DFT results

orthorhombic Mo2C (space group Pbcn, No. 60), dilute substitutional Ta impurity at the Mo site
functional: DFT (r2SCAN)
heat of solution at saturation: 0.10 eV
change of volume: 1.9 Å³ per solute atom